Calculated properties

rev-vdW-DF2 predicts that ZrSeTe (P3m1) has an electronic density of states near the Fermi level (within about 0.2 eV) of 0.262 states/eV per atom and an average Fermi velocity of 4.242 10⁵ m/s.

DFT (PBE) gives Al₂CoNi (P4/mmm) an electronic density of states near the Fermi level (within about 0.2 eV) of 0.586 states/eV per atom and an average Fermi velocity of 3.522 10⁵ m/s.

DFT (PBEsol) gives TiTaS2 (Imm2) an electronic density of states near the Fermi level (within about 0.2 eV) of 0.563 states/eV per atom and an average Fermi velocity of 4.153 10⁵ m/s.

DFT (PBEsol) gives a film, in (100) orientation, of Ag₃Sn (about 7 Å thick, with Cu for the outermost Ag) (remark: doubtful) an electronic density of states near the Fermi level (within about 0.2 eV) of 0.390 states/eV per atom.

DFT (PBEsol) predicts that MoP2 (Cmc21) has an electronic density of states near the Fermi level (within about 0.2 eV) of 0.174 states/eV per atom.

DFT (PBE) gives the C₃Ta₂Ti(10-10) surface (P-3m1) (8.1 Å film) an electronic density of states near the Fermi level (within about 0.2 eV) of 0.384 states/eV per atom.

DFT (PBE) predicts that the O₄RuTi(100) surface (Cmmm) (6.5 Å film) has an electronic density of states near the Fermi level (within about 0.2 eV) of 0.419 states/eV per atom, a spin polarization near EF of -41.41 % and a largest single-site spin moment (m_max) of 0.927 μ_B.

DFT (PBEsol) predicts that β1-Ni₃Si (remark: doubtful) has an electronic density of states near the Fermi level (within about 0.2 eV) of 0.473 states/eV per atom.